Calculated properties

Crystal & System & Functional & Remark & Result \\
\hline
rocksalt magnesium oxide & substitutional boron impurity at the oxygen site, charge-neutral, N↑ − N↓ = 3 & r2SCAN & - & isotropic on-site force constant of B 14.0 eV/Å² \\
cubic gallium arsenide & boron at an interstitial site, defect charge of -1 & PBEsol & from a small supercell, whose images affect the defect strongly & on-site IFC of B (softest axis) 10.6 eV/Å²; on-site force constant of B along the intermediate principal axis 14.7 eV/Å²; B self-force constant along the stiffest principal axis 15.7 eV/Å² \\